Simulation summary

formula, symmetry, system, functional, remark, formation energy E_f [eV]
Pb2SnSe3, P-3m1, "neutral Pb vacancy, 24-atom cell, from the pure elements", DFT-LDA, doubtful: it includes the strain energy of another functional's geometry, 1.6
Sc3C2F, P-3m1, "neutral Sc vacancy (6-fold site), 24-atom cell, from the pure elements", r2SCAN meta-GGA, -, 8.9
CuAgIn2S4, P-4m2, "neutral In-on-Cu antisite, 32-atom cell, from the pure elements", r2SCAN+D3(BJ)-ATM, doubtful, 1.9
VZrP, No. 62, "neutral vanadium-on-P antisite, 24-atom cell, chemical potentials of the pure elements", GGA-PBEsol, -, 4.9